First-principles data

crystal  space group  functional  result
monoclinic Rb₃BiNp₂Te₆  C2/m  r2SCAN+rVV10  average volume of rubidium atoms by Bader partitioning 30.1 Å^3; average volume of bismuth atoms by Bader partitioning 26.9 Å^3; average volume of neptunium atoms by Bader partitioning 24.4 Å^3; average volume of tellurium atoms by Bader partitioning 49.9 Å^3
orthorhombic Y₂AuAs  Cmcm  r2SCAN  average volume of yttrium atoms by Bader partitioning 16.0 Å^3; average volume of gold atoms by Bader partitioning 32.6 Å^3; average volume of arsenic atoms by Bader partitioning 33.6 Å^3